Simulation summary

[AM05] Ta2Al3Ti2 in R-3m, No. 166: density of states within about 0.2 eV of the Fermi energy = 0.895 states/eV per atom
[HSE06] La2Ti2O5Se2 in I4/mmm, No. 139: computed energy gap = 1.31 eV